Formula; Case; Theory; Remark; Mean E_seg per solute atom (vs. most stable site in bulk CuAl₂, negative = bound) [eV]
O at the asymmetric 31° grain boundary (-5 -3 4)/(-3 2 1) in θ-CuAl2; lowest arrangement found, 1.81 solute atoms per nm²; PBEsol; not checked against measurements; -0.22